Computed values

Formula  Symmetry  Case  Theory  Remark  Result
monoclinic HfO2  P21/c  S on O's site next to Sn on Hf's site, charge +1, spin 1/2, on the O site with 3 Hf at a mean 2.08 Å, about C1 symmetry, nucleus: Sn with 5 O at 2.01 to 2.22 Å and 1 S at 2.33 Å, part of the defect, 2.33 Å from the atom with the most spin  HSE06  this charge is never the stable one  net spin within the atom's Voronoi cell 0.002 electrons; s-projected spin magnetization within the atom's PAW sphere -0.001 electrons; atomic d spin population ρd (PAW sphere) 0.002 electrons; f component of the site's PAW-sphere spin magnetisation 0.001 electrons
4H-SiC  P63mc  C on Si's site next to P on Si's site, 4H polytype, charge 0, spin 1/2, on the quasi-cubic site of Si and the quasi-cubic site of Si, about C1 symmetry, nucleus: Si with 4 C at 1.88 to 1.90 Å, 2.67 Å from the atom with the most spin  PBEsol on HSE06 geometries  this charge is never the stable one  net spin within the atom's Voronoi cell 0.034 electrons
rutile SnO2  P4_2/mnm  In-Nb pair (In_Sn–Nb_Sn), charge +1, spin 1/2, about Cs symmetry, nucleus: Sn with 6 O at 2.05 to 2.08 Å, 4.77 Å from the atom with the most spin, mean of 2 alike  HSE06  -  net spin within the atom's Voronoi cell 0.000 electrons; atomic d spin population ρd (PAW sphere) 0.001 electrons
Si  -  Au-Mn pair (Au_Si–Mn_i), charge -1, spin 5/2, about C3v symmetry, nucleus: Si with 4 Si at 2.36 to 2.44 Å and 1 Mn at 2.73 Å, 2.73 Å from the atom with the most spin, mean of 3 alike  DD-PBE0 on HSE06 geometries  sensitive to the k-mesh  net spin within the atom's Voronoi cell 0.037 electrons